| Compound | Case | Theory | Remark | ⁹¹Zr nuclear quadrupole coupling constant (NQCC) [MHz] | Asymmetry parameter η |
|---|---|---|---|---|---|
| baddeleyite (ZrO2) | (Y_{Zr} + H_{i}) complex, charge -1, spin 1/2, about C1 symmetry, nucleus: Zr with 7 O at 2.08 to 2.26 Å, 3.24 Å from the atom with the most spin | HSE06 | not checked against measurements; this charge is never the stable one | -14.0 | 0.34 |